Simulation summary

an O vacancy in amorphous InGaZnO4
functional: DD-PBE0
remark: a learned potential made the glass; not checked against measurements; in r2SCAN it would probably ionise first at most sites; a larger cell would probably lower r2SCAN's barrier at most sites
σ over sites of the lowest single-hop barrier for vacancy migration, charge 0: 0.62 eV